| Crystal | Symmetry | System | Method | Remark | Result |
|---|---|---|---|---|---|
| the reaction Al(hfac)(CH3)2* → Al(CH3)2* + hfac* on Al-terminated θ-CuAl2(001) | - | hfac: hexafluoroacetylacetonate | harmonic transition-state theory on optB88-vdW//rev-vdW-DF2 | the same calculation in rev-vdW-DF2 missed its lab check on barriers | log10 of the forward rate constant in s⁻¹ at 200 °C 4.3; log10 of the forward rate constant in s⁻¹ at 300 °C 5.8; log10 of the forward rate constant in s⁻¹ at 400 °C 6.9; log10 of the reactive sticking coefficient at 300 °C 0.0 |
| AlPt2 | Pnma, #62 | - | optB88-vdW//rev-vdW-DF2 | not checked against measurements | harmonic formation free energy at 200 °C -0.862 eV/atom; harmonic formation free energy at 300 °C -0.860 eV/atom; harmonic formation free energy at 400 °C -0.859 eV/atom |
| amorphous Al2O3 bearing 7.2 fluorine atoms per square nanometer | - | surface Al atom (bonded to 4 O and F, and to N of the adsorbate; 1.7 Å below the adsorbate-free surface's top heavy atom) beside intact adsorbed aniline, surface concentration Γ = 0.90 nm⁻² | PBEsol ΔSCF on r²SCAN+rVV10 geometries | its lab check passed, but had no case like this; one small patch, and a learned potential made the glass; the surface is metastable, as it has a lower form; its calibration, in a metal, may not carry over; a bond of the surface opens | Al 2p3/2 XPS binding energy referred to the vacuum level of the surface before adsorption and calibrated to a single measured peak 81.21 eV |
| diamond-cubic Ge | Fd-3m | interstitial K, in the lowest form on its migration path | HSE06 | the same calculation in r2SCAN missed its lab check | charge-state +1 relaxation volume, Fermi level pinned to the valence band edge 31.3 Å^3; relaxation volume for q = +1, E_F at the CBM 39.4 Å^3 |